rhombohedral AlF3, niobium incorporated on the aluminum sublattice; DD-RSH-CAM; d_min(Nb–F), q = +2 1.86 Å; magnitude of the Nb displacement from its lattice site for defect charge +2 0.00 Å; d_min(Nb–F), q = +1 1.92 Å; magnitude of the Nb displacement from its lattice site for defect charge +1 0.00 Å; d_min(Nb–F), q = 0 2.01 Å; magnitude of the Nb displacement from its lattice site for defect charge 0 0.00 Å